{"compound": "BaMg4Ga2Pb", "space_group": "#123", "method": "hybrid DFT (HSE06)", "formation energy [eV/atom]": -0.29}
{"compound": "NbPdGa", "space_group": "#194", "method": "optB86b-vdW", "formation energy [eV/atom]": -0.44}
{"compound": "Y3Zr3Sb2As4", "space_group": "#2", "method": "PET-MAD-S 1.6 (machine-learned potential)", "formation energy [eV/atom]": -1.38}
{"compound": "MoFe3Si2", "space_group": "#123", "method": "vdW-DF-C09", "formation energy [eV/atom]": -0.41}
{"compound": "MoTi", "space_group": "#221", "method": "hybrid DFT (HSE06)", "formation energy [eV/atom]": 0.07}
{"compound": "BaSrZr2O6", "space_group": "#44", "method": "rSCAN", "remark": "doubtful: it includes the strain energy of another functional's geometry", "formation energy [eV/atom]": -3.64}
{"compound": "MgCdZn2Se4", "space_group": "#121", "method": "PBEsol+D3(BJ)", "remark": "doubtful: it includes the strain energy of another functional's geometry", "formation energy [eV/atom]": -0.69}
{"compound": "Sc6AsPS4", "space_group": "#12", "method": "hybrid DFT (HSE06)", "formation energy [eV/atom]": -1.93}
{"compound": "Cs3Rb3Au4I2", "space_group": "C2/m", "method": "r²SCAN+D3(BJ)-ATM+SOC", "formation energy [eV/atom]": -0.75}
{"compound": "Y2ScInN4", "space_group": "Cmmm", "method": "DFT (r2SCAN)", "formation energy [eV/atom]": -1.46}
{"compound": "Li2GeF6 (lithium hexafluorogermanate)", "space_group": "#162", "method": "DFT (LDA)", "formation energy [eV/atom]": -2.94}
{"compound": "Sr2NiGe", "space_group": "#160", "method": "LAK", "remark": "doubtful: it includes the strain energy of another functional's geometry", "formation energy [eV/atom]": -0.33}